Simulation summary

| Formula | Space group | System | Method | Ionization energy [eV] |
|---|---|---|---|---|
| monoclinic MgZnO₂ (010) | No. 12 | 6.0 Å film | PW91 | 4.6 |